Relaxed structures from a DFT study of a free-standing 0.71 nm thick (111) film of Ag (Fm-3m); 3 atomic layers, with 6.9 N atoms/nm² adsorbed in an ordered layer on the top face

They can include metastable forms, forms that only their symmetry keeps from distorting, and reference structures, such as a clean host or a free molecule. Many lattices were held, and may come from another functional.

A film (6 Ag and 1 N atoms), relaxed in PBEsol:
7
Lattice="4.3541 2.5138 0 -1.4514 2.5138 0 0 0 19.7" pbc="T T F"
Ag 0.005 1.783 7.601
Ag 2.892 1.774 7.622
Ag 1.451 0.942 9.889
Ag 2.902 3.455 9.889
Ag 0.04 0.127 12.166
Ag 1.336 2.551 12.236
N 2.898 1.777 13.253

A film (6 Ag and 1 N atoms, net moment 0.1 μB), relaxed in r2SCAN:
7
Lattice="4.3541 2.5138 0 -1.4514 2.5138 0 0 0 19.7" pbc="T T F"
Ag 0.004 1.782 7.531
Ag 2.893 1.774 7.56
Ag 1.448 0.94 9.878
Ag 2.904 3.456 9.877
Ag 0.043 0.129 12.211
Ag 1.34 2.553 12.271
N 2.891 1.773 13.327

A film (6 Ag and 1 N atoms), relaxed in PBEsol:
7
Lattice="4.3541 2.5138 0 -1.4514 2.5138 0 0 0 19.7" pbc="T T F"
Ag 2.72 1.575 7.644
Ag -0.183 1.575 7.691
Ag 2.701 3.24 9.924
Ag 1.275 0.741 9.967
Ag 4.063 2.351 12.229
Ag 1.329 2.448 12.345
N 1.188 0.691 13.34

A film (6 Ag and 1 N atoms), relaxed in r2SCAN:
7
Lattice="4.3541 2.5138 0 -1.4514 2.5138 0 0 0 19.7" pbc="T T F"
Ag -0.186 1.574 7.628
Ag 2.718 1.574 7.577
Ag 2.699 3.239 9.918
Ag 1.272 0.739 9.957
Ag 4.065 2.352 12.269
Ag 1.327 2.447 12.38
N 1.199 0.697 13.413
